DD-PBE0 on HSE06 geometries predicts that an Al–N defect pair (AlGa–NO) in InGaZnO₄ (P2/m) (Ga and Zn ordered in rows, charge +2, spin 1/2, on the O site with 2 Ga and 2 Zn at a mean 1.99 Å, about Cs symmetry, nucleus: In with 6 O at 2.13 to 2.23 Å, 3.02 Å from the atom with the most spin) has a CQ(¹¹⁵In) of 154 MHz and an atomic spin population (Voronoi partitioning) of -0.001 electrons.